Calculated properties

formula	symmetry	case	method	formation energy [eV]
ScAsS	P4/nmm	neutral As vacancy, As-rich	r2SCAN+rVV10	0.12
MnCo2Ni8 intermetallic	C2/m	neutral nickel vacancy, Ni-rich	DFT (r2SCAN)	1.61
Mn2SiO4 olivine	-	neutral manganese vacancy, Mn-rich	r2SCAN+U	3.93
dysprosium rhodium silicide (DyRh3Si2)	P6/mmm	neutral rhodium vacancy, Rh-rich	DFT (r2SCAN)	2.61
gadolinium titanium oxide (GdTiO3)	Pnma	neutral oxygen vacancy, O-rich	r2SCAN+U	6.70
strontium hafnium nitride (SrHfN2)	P4/nmm	neutral nitrogen vacancy, N-rich	DFT (r2SCAN)	3.91
LiGd4Pd2Sb	I4/mcm	neutral Pd vacancy, Pd-rich	DFT (r2SCAN)	1.91
La3InTe6	P21212	neutral In vacancy, In-rich	DFT (r2SCAN)	2.76